Computed values

r2SCAN gives Mg3Hg(SO4)4 (P-4m2) a calculated density of 4.13 g/cm^3, a formation energy with respect to competing phases of 108 meV atom⁻¹ and a cohesive energy (E_coh) of 4.39 eV atom⁻¹.
r2SCAN gives PbGe24Si11O72 (P222, no. 16) a calculated density of 3.45 g/cm^3 and a cohesive energy (E_coh) of 5.33 eV atom⁻¹.
r2SCAN gives Lu5Ge3 (I4/mcm, no. 140) a calculated density of 9.90 g/cm^3, a formation energy with respect to competing phases of 90 meV atom⁻¹, a cohesive energy (E_coh) of 4.94 eV atom⁻¹ and a N(EF) of 0.53 per eV per atom.
r2SCAN gives CuS2 (copper disulphide) (Pbcn, no. 60) a calculated density of 4.25 g/cm^3, a cohesive energy (E_coh) of 3.36 eV atom⁻¹ and a N(EF) of 0.621 per eV per atom. Experiment gives CuS2 (pyrite type, Pa-3) a density of 4.24 g/cm³.
r2SCAN+rVV10 gives In20IrSb19 (I-4, no. 82) a calculated density of 5.83 g/cm^3, a formation energy with respect to competing phases of 73 meV atom⁻¹ and a cohesive energy (E_coh) of 2.98 eV atom⁻¹.
r2SCAN+rVV10 gives W2Te3Se (P3m1) a calculated density of 9.44 g/cm^3 and a cohesive energy (E_coh) of 4.69 eV atom⁻¹.
r2SCAN+rVV10 gives Ti4Ge7TcF32 (Pm, no. 6) a calculated density of 3.69 g/cm^3, a formation energy with respect to competing phases of 68 meV atom⁻¹ and a cohesive energy (E_coh) of 4.70 eV atom⁻¹.
r2SCAN predicts that VNb4S4 (C2/m, no. 12) has a calculated density of 5.98 g/cm^3, a formation energy with respect to competing phases of 61 meV atom⁻¹, a cohesive energy (E_coh) of 5.71 eV atom⁻¹ and a N(EF) of 0.48 per eV per atom.